DFT results

Crystal  Method  Remark  Electron injection barrier [eV]  Hole injection barrier [eV]
scandium dihydride contact to c-BN(001)  r²SCAN with HSE06 band edges  this method failed its lab check  3.30  2.48
Cmcm hafnium pentatelluride (010) on top of P63/mmc yttrium fluorosulfide (0001)  r²SCAN+rVV10 with HSE06 band edges  this method failed a lab check: a barrier's change between two metals on one substrate  2.23  1.30
hafnium disulfide monolayer supported on lead(111)  r²SCAN+rVV10 with HSE06 band edges  this method failed a lab check: a barrier's change between two contacts, against spectra  0.25  1.803
Cr3Ge contact to indium arsenide (110)  r²SCAN with HSE06 band edges  this method failed its lab check  -0.30  0.55